Formula  Space group  Case  Functional  Vacancy-induced change in total magnetic moment [μ_B]
Ga$_{2}$GeTe  I$\bar{4}$2d, No. 122  neutral tellurium vacancy  r²SCAN+rVV10  0.00
Sc2Zr3N4  C2/m  neutral N vacancy  r²SCAN  0.00
AlTi$_{2}$O$_{5}$  Cmcm, No. 63  neutral oxygen vacancy  r²SCAN  0.00
BaYCuFeO$_{5}$  P4mm, No. 99  neutral oxygen vacancy  r²SCAN  0.00